mBEEF run on CaSbNO₂ in Ima2 finished: atomic volume = 12.6 A^3/atom
HSE06 run on Ru3ZnGa2 in P4/mmm finished: atomic volume = 13.4 A^3/atom
PBEsol run on Ba₂MgAlBO₆ in R3m finished: atomic volume = 13.2 A^3/atom
HSE06 run on MgTl₂SiTe₄ in I4̄2m finished: atomic volume = 32.4 A^3/atom